crystal	space group	system	theory	remark	distance from the C defect atom to the nearest Au site of the perfect lattice [Å]
AuAl	P21/m	C at a vacancy of Au near Au on Al's site, replacing one 2e Al atom whose nearest neighbor is Au at 2.61 Å, cell with β = 92°	r²SCAN	may depend on the cell's size	1.58